{"formula": "UHg2", "sg": "P6/mmm", "case": "+3.6% biaxial strain in the (0001) plane, other dimensions held", "xc": "r2SCAN meta-GGA", "remark": "doubtful", "lowest optical phonon at the zone centre (negative if imaginary) [cm⁻¹]": 44.79}